Simulation summary

| Formula | System | Method | Remark | Result |
|---|---|---|---|---|
| SiFN(CH3)2* → SiN(CH3)2* + F* on Si-terminated ZrSi2(021) (c < a < b) | - | optB88-vdW//rev-vdW-DF2 | the same calculation in rev-vdW-DF2 missed its lab check; the barrier may be too low, as DFT didn't follow the whole path | activation barrier from the adsorbed reactant 0.52 eV |
| Al(CH2CHCH2)I(ads) → Al(CH2CHCH2)(ads) + I(ads) on Al-terminated NiAl(100) | - | RPBE//rev-vdW-DF2 | - | activation barrier from the adsorbed reactant 0.13 eV |
| elementary step Ni(CH2CHCH2)* + * → Ni(CH2CHCH)* + H* on Ni(111) | - | optB88-vdW//rev-vdW-DF2 | the same calculation in rev-vdW-DF2 missed its lab check | activation barrier from the adsorbed reactant 0.74 eV |
| *CH3O → *HCHO + *H on the Al/Ru-terminated RuAl(110) facet | - | r2SCAN+rVV10//rev-vdW-DF2 | the same calculation in rev-vdW-DF2 missed its lab check; the slab's lower magnetic state isn't used | activation barrier from the adsorbed reactant 0.56 eV |
| *CH2N → *HCN + *H on the Co/Si-terminated CoSi2(110) facet | - | r2SCAN+rVV10//rev-vdW-DF2 | the same calculation in rev-vdW-DF2 missed its lab check | activation barrier from the adsorbed reactant 1.13 eV |
| reaction TiCpCl3* → TiCpCl2* + Cl* on Al-terminated Al3Ti(110) precovered with 2.9 CH3CH(CH2)CH3 per nm² | periodic surface cell of 1.4 square nanometres | rev-vdW-DF2 | this method missed its lab check on clean surfaces' barriers; the program warned about an electronic state; the layer rearranges into a higher form than its reference, and a lower one may exist; the search may have missed a lower arrangement of the layer | activation barrier from the adsorbed reactant 0.46 eV |
| the reaction CH3CH2CH3* → CH3CHCH3* + H* on Si/Ti-terminated Ti5Si3(0001) | - | optB88-vdW//rev-vdW-DF2 | the same calculation in rev-vdW-DF2 missed its lab check; the program warned about an electronic state | activation barrier from the adsorbed reactant 0.43 eV; energy of the transition state relative to the gas-phase reactant -0.08 eV |
| reaction SiH3Cl* → SiH3* + Cl* on Si-terminated IrSi(011) (axes b < a < c) precovered with 2.5 CH2CHCH2 per nm² | periodic surface cell of 1.57 square nanometres | optB88-vdW//rev-vdW-DF2 | the same calculation in rev-vdW-DF2 missed its lab check on clean surfaces' barriers; the saddle has no imaginary mode on a rigid slab; the layer rearranges into a higher form than its reference, and a lower one may exist; the saddle is mainly another motion than the bond's breaking; further bonds break past the saddle | activation barrier from the adsorbed reactant 0.58 eV; reverse activation barrier from the separately adsorbed products 2.04 eV; energy of the transition state relative to the gas-phase reactant 0.17 eV |
| the reaction RhCl(CO)* → RhCl* + CO* on Si-terminated MnP-type RhSi(011) (axes b < a < c) precovered with 15.2 Si per nm² | 1.58 nm² cell | rev-vdW-DF2 | this method missed its lab check on clean surfaces' barriers; an adsorbed state may be short-lived; the barrier may be too high, as the path starts above the reactants' lowest state | activation barrier from the adsorbed reactant 1.04 eV |
| C–H activation step 1,3-CHD(ad) → c-CH2CHCHCHCHCH(ad) + H(ad) on rhodium (100) | chd: 1,3-cyclohexadiene | optB88-vdW//rev-vdW-DF2 | the same calculation in rev-vdW-DF2 missed its lab check | activation barrier from the adsorbed reactant 0.25 eV; energy of the transition state relative to the gas-phase reactant -2.33 eV |
| SiF2N(CH3)2* → N(CH3)2* + SiF2* step on the Ni/Si-terminated NiSi(010) slab (bulk axes ordered b < a < c) | - | rev-vdW-DF2 | this method missed its lab check | activation barrier from the adsorbed reactant 0.65 eV |
| loss of one H atom from adsorbed CH3CH(CH3)OH to the Ru(0001) surface, leaving CH3CH(CH2)OH* and H*, at an oxygen precoverage of 9.8 atoms per nm² | periodic surface cell of 1.02 square nanometres | RPBE//rev-vdW-DF2 | the barrier may be too high, as the path starts above the reactants' lowest state | activation barrier from the adsorbed reactant 1.34 eV; energy of the transition state less that on the clean surface, both relative to the gas 0.26 eV |
| CH3CHCHNCH3* → CH3CCHNCH3* + H* step on a θ-CuAl2(101) slab with mixed Al/Cu termination | - | rev-vdW-DF2 | this method missed its lab check | activation barrier from the adsorbed reactant 0.95 eV |
| the reaction Al(CH3CH(CH2)CH3)(CH2CHCH2)* → Al(CH2CHCH2)* + CH3CH(CH2)CH3* on Al-terminated Ni2Al3(10-11) | - | optB88-vdW//rev-vdW-DF2 | the same calculation in rev-vdW-DF2 missed its lab check | activation barrier from the adsorbed reactant 0.66 eV |
| the reaction Co(iPr-amd)2* → Co(CH3CH(CH3)NC(CH3)NC(CH3)CH3)(iPr-amd)* + H* on Co/Si-terminated CoSi(100) precovered with 1.9 N(CH3)2 per nm² | 1.56 nm² cell, iPr-amd: N,N'-diisopropylacetamidinate | optB88-vdW//rev-vdW-DF2 | the same calculation in rev-vdW-DF2 missed its lab check on clean surfaces' barriers; close to its periodic image, so may depend on the cell's size; the barrier may be far too high, as the path may not begin at the reactant's lowest pose | activation barrier from the adsorbed reactant 2.15 eV |
| the reaction Mo(C6H6)2* → Mo(C6H6)* + C6H6* on Si-terminated Mo5Si3(110) | - | r2SCAN+rVV10//rev-vdW-DF2 | the same calculation in rev-vdW-DF2 missed its lab check; the path may rise further; only an estimate, as no saddle converged | activation barrier from the adsorbed reactant 2.39 eV; energy of the transition state relative to the gas-phase reactant 1.18 eV |